CuTa (No. 187) by DFT-r2SCAN -> density of electronic states g(E) within roughly 0.2 eV on either side of the Fermi level 0.582 states/eV per atom, avg. Fermi velocity vF 5.114 10⁵ m/s
Ag2CuSn (Pmn21), at 12 GPa by DFT-PBE -> density of electronic states g(E) within roughly 0.2 eV on either side of the Fermi level 0.238 states/eV per atom
rocksalt NTi by RPBE -> density of electronic states g(E) within roughly 0.2 eV on either side of the Fermi level 0.438 states/eV per atom, avg. Fermi velocity vF 6.877 10⁵ m/s
Hf4WSi5 (R-3m), at 9 GPa by PW91 -> density of electronic states g(E) within roughly 0.2 eV on either side of the Fermi level 0.302 states/eV per atom
NbO₆Pb₂Zr (No. 123) by DFT (LDA) -> density of electronic states g(E) within roughly 0.2 eV on either side of the Fermi level 0.358 states/eV per atom
orthorhombic GeNi, +3% shear, axes [001] and [100] by DFT (LDA) -> density of electronic states g(E) within roughly 0.2 eV on either side of the Fermi level 0.305 states/eV per atom
L12 AuPd₃ by DFT (LDA) -> density of electronic states g(E) within roughly 0.2 eV on either side of the Fermi level 1.310 states/eV per atom
Mn₃Ni (No. 221) by PW91 (remark: doubtful) -> density of electronic states g(E) within roughly 0.2 eV on either side of the Fermi level 1.331 states/eV per atom, avg. Fermi velocity vF 2.759 10⁵ m/s
NbAl (Cmmm) by DFT-PBE -> density of electronic states g(E) within roughly 0.2 eV on either side of the Fermi level 0.479 states/eV per atom, avg. Fermi velocity vF 5.142 10⁵ m/s, polycrystalline shear modulus in the Voigt-Reuss-Hill approximation 70.13 GPa, Hill-averaged Young's modulus 181.3 GPa, νH 0.293, longitudinal sound speed in the polycrystalline material 6.359 km/s
NiSi (No. 216), under an applied pressure of 12 GPa by DFT-PBEsol -> density of electronic states g(E) within roughly 0.2 eV on either side of the Fermi level 0.437 states/eV per atom, avg. Fermi velocity vF 9.051 10⁵ m/s
Cu6PbGa (Pmm2) by DFT-r2SCAN -> density of electronic states g(E) within roughly 0.2 eV on either side of the Fermi level 0.281 states/eV per atom
Ge₂PbSn (No. 156) by DFT-r2SCAN -> density of electronic states g(E) within roughly 0.2 eV on either side of the Fermi level 0.072 states/eV per atom